Simulation summary

formula & space group & system & method & remark & result \\
\hline
aluminum nitride (AlN) & - & As–vacancy defect pair (As$_{N}$–V$_{N}$), in the energetically most favorable arrangement on its migration route & HSE06 & a rival form or path lies close; not checked against measurements & algebraically smallest eigenvalue of P$_{ij}$, the elastic dipole tensor, in the +1 charge state with E$_F$ at the valence-band edge (positive if the crystal expands) 18.4 eV; middle of the three eigenvalues of the elastic dipole P, charge state q = +1, Fermi level pinned at the VBM, P > 0 for expansion 19.1 eV; most positive principal value of the elastic dipole tensor for charge state +1, Fermi level pinned at the VBM (positive for an expansive defect) 24.7 eV \\
m-hafnium oxide & - & Hf vacancy (V$_{Hf}$), minimum-energy configuration at every charge state & DD-r2SCAN & a doubtful state; not checked against measurements & algebraically smallest eigenvalue of P$_{ij}$, the elastic dipole tensor, in the -4 charge state with E$_F$ at the valence-band edge (positive if the crystal expands) 5.8 eV; middle of the three eigenvalues of the elastic dipole P, charge state q = -4, Fermi level pinned at the VBM, P > 0 for expansion 8.8 eV; most positive principal value of the elastic dipole tensor for charge state -4, Fermi level pinned at the VBM (positive for an expansive defect) 24.4 eV \\
InGaZnO4 & P2/m & vacancy of In, with its cations ordered, in its lowest form at each charge & r²SCAN & not checked against measurements & algebraically smallest eigenvalue of P$_{ij}$, the elastic dipole tensor, in the -3 charge state with E$_F$ at the valence-band edge (positive if the crystal expands) -3.1 eV; middle of the three eigenvalues of the elastic dipole P, charge state q = -3, Fermi level pinned at the VBM, P > 0 for expansion 1.5 eV; most positive principal value of the elastic dipole tensor for charge state -3, Fermi level pinned at the VBM (positive for an expansive defect) 2.6 eV \\
α-Al2O3 & R-3c & Sn on Al's site, in its lowest form at each charge & DD-r2SCAN & not checked against measurements & algebraically smallest eigenvalue of P$_{ij}$, the elastic dipole tensor, in the -1 charge state with E$_F$ at the valence-band edge (positive if the crystal expands) 12.9 eV; middle of the three eigenvalues of the elastic dipole P, charge state q = -1, Fermi level pinned at the VBM, P > 0 for expansion 37.0 eV; most positive principal value of the elastic dipole tensor for charge state -1, Fermi level pinned at the VBM (positive for an expansive defect) 37.0 eV \\
α-quartz silica & - & N–vacancy defect pair (N$_{O}$–V$_{O}$), in the energetically most favorable arrangement on its migration route & r²SCAN & a rival form or path lies close; not checked against measurements & algebraically smallest eigenvalue of P$_{ij}$, the elastic dipole tensor, in the -1 charge state with E$_F$ at the valence-band edge (positive if the crystal expands) -5.5 eV; middle of the three eigenvalues of the elastic dipole P, charge state q = -1, Fermi level pinned at the VBM, P > 0 for expansion 0.5 eV; most positive principal value of the elastic dipole tensor for charge state -1, Fermi level pinned at the VBM (positive for an expansive defect) 3.4 eV \\
beta-silicon carbide & - & B–B defect pair (B$_{Si}$–B$_{Si}$), minimum-energy configuration at every charge state & DD-r2SCAN & not checked against measurements & algebraically smallest eigenvalue of P$_{ij}$, the elastic dipole tensor, in the -1 charge state with E$_F$ at the valence-band edge (positive if the crystal expands) -17.9 eV; middle of the three eigenvalues of the elastic dipole P, charge state q = -1, Fermi level pinned at the VBM, P > 0 for expansion -17.2 eV; most positive principal value of the elastic dipole tensor for charge state -1, Fermi level pinned at the VBM (positive for an expansive defect) -8.2 eV \\
β-gallium oxide & - & H at an interstitial site (H$_{i}$), minimum-energy configuration at every charge state & DD-r2SCAN & not checked against measurements & algebraically smallest eigenvalue of P$_{ij}$, the elastic dipole tensor, in the +1 charge state with E$_F$ at the valence-band edge (positive if the crystal expands) 2.1 eV; middle of the three eigenvalues of the elastic dipole P, charge state q = +1, Fermi level pinned at the VBM, P > 0 for expansion 3.1 eV; most positive principal value of the elastic dipole tensor for charge state +1, Fermi level pinned at the VBM (positive for an expansive defect) 4.8 eV \\
silicon (Si) & - & N–N defect pair (N$_{i}$–N$_{i}$), minimum-energy configuration at every charge state & DD-r2SCAN & - & minimum principal component of the elastic dipole tensor for q = 0 (positive = expansive) -3.8 eV; intermediate eigenvalue of the elastic dipole tensor in charge state 0 (positive for lattice expansion) 5.9 eV; maximum eigenvalue of the elastic dipole tensor P$_{ij}$ for q = 0 (positive = expansive) 22.7 eV \\
theta-copper dialuminide & I4/mcm & Ir incorporated on the Cu sublattice (Ir$_{Cu}$) & PBEsol & not checked against measurements & minimum principal component of the elastic dipole tensor (positive = expansive) 2.6 eV; P$_2$, elastic dipole tensor eigenvalue with P$_1$ ≤ P$_2$ ≤ P$_3$ (positive for expansion) 2.6 eV; largest principal value of the elastic dipole tensor (positive for lattice expansion) 2.9 eV \\
gallium nitride (GaN) & - & vacancy–H defect pair (V$_{Ga}$–H$_{i}$), minimum-energy configuration at every charge state & r²SCAN & the spin is unsure; not checked against measurements & minimum principal component of the elastic dipole tensor for q = 0 (positive = expansive) 1.7 eV; intermediate eigenvalue of the elastic dipole tensor in charge state 0 (positive for lattice expansion) 2.0 eV; maximum eigenvalue of the elastic dipole tensor P$_{ij}$ for q = 0 (positive = expansive) 3.9 eV \\
baddeleyite (zirconia) & - & Ge–vacancy defect pair (Ge$_{Zr}$–V$_{Zr}$), in the energetically most favorable arrangement on its migration route & HSE06 & a rival form or path lies close; not checked against measurements & algebraically smallest eigenvalue of P$_{ij}$, the elastic dipole tensor, in the -4 charge state with E$_F$ at the valence-band edge (positive if the crystal expands) 1.2 eV; middle of the three eigenvalues of the elastic dipole P, charge state q = -4, Fermi level pinned at the VBM, P > 0 for expansion 12.4 eV; most positive principal value of the elastic dipole tensor for charge state -4, Fermi level pinned at the VBM (positive for an expansive defect) 22.6 eV \\
zinc-blende SiGe & F$\bar{4}$3m & Hf at an interstitial site (Hf$_{i}$), ordered alloy, lowest-energy configuration along the migration path & PBEsol & not checked against measurements & minimum principal component of the elastic dipole tensor for q = 0 (positive = expansive) 6.2 eV; intermediate eigenvalue of the elastic dipole tensor in charge state 0 (positive for lattice expansion) 6.8 eV; maximum eigenvalue of the elastic dipole tensor P$_{ij}$ for q = 0 (positive = expansive) 6.8 eV \\